crystal, space group, system, theory, result
Gd2Na2O10Ti3, "I4/mmm, no. 139", Gd-155 Moessbauer spectrometry, DFT (r2SCAN), Gd isomer shift relative to the SmPd3 source 0.69 mm/s; eQV_zz(Gd) 1.79 mm/s; electric field gradient Vzz at Gd 4.06 ×10²¹ V/m²; η of the EFG at Gd 0.00
FLuS, "R-3m, no. 166", -, DFT (r2SCAN), ∂Eg/∂p -30.9 meV/GPa; calculated bandgap volume deformation potential αV 2.78 eV; calculated dE_g^dir/d ln V 2.30 eV; bulk modulus B 90.1 GPa
GeCl2, C2/c, -, r²SCAN+rVV10, average Ge Bader charge 1.15 e; average Cl Bader charge -0.58 e
BaPt4Al6, P-6m2, -, DFT (r2SCAN), Pt–Al nearest-neighbor distance 2.55 Å; Ba–Al nearest-neighbor distance 3.32 Å
RbFeNbS3, P21/m, -, DFT (r2SCAN), mh* along b 0.40 m₀; hole effective mass along c 0.75 m₀
AlBr8Nb, "Cmcm, no. 63", -, r²SCAN+rVV10, D_calc 3.99 g/cm³
F9Fr3Hg2, "P-3m1, no. 164", -, DFT (r2SCAN), electron effective mass m* 2.50 m₀
A15 W3Si, Pm-3n, -, DFT (r2SCAN), density of states at the Fermi level with spin-orbit coupling 0.39 per eV per atom; E_coh (SOC) 6.89 eV/atom